DFT results

compound	space group	theory	result
In2UCl4F2	C2/m, no. 12	r2SCAN+rVV10	magnetisation 0.10 T
intermetallic Ni9Pd2Pt	P4/mmm, no. 123	r²SCAN	magnetisation 0.69 T; spin polarisation at Fermi level -77 %
CaLa3Rh2	C2/m	r²SCAN	magnetisation 0.027 T; spin polarisation at Fermi level 7 %
Ba2IrO4 (barium iridium oxide)	I41/acd, no. 142	r²SCAN	magnetisation 0.10 T; spin polarisation at Fermi level -56 %
intermetallic Y2AgAl3	Cm, no. 8	r²SCAN	magnetisation 0.050 T; spin polarisation at Fermi level 26 %
BaCrN3 (barium chromium nitride)	Cmcm, no. 63	r²SCAN	magnetisation 0.15 T; spin polarisation at Fermi level 81 %
Tl2TcBrCl6	P1	r2SCAN+rVV10	magnetisation 0.077 T
CrCo2GaC (chromium cobalt gallium carbide)	P4/mmm, no. 123	r²SCAN	magnetisation 0.79 T; spin polarisation at Fermi level -39 %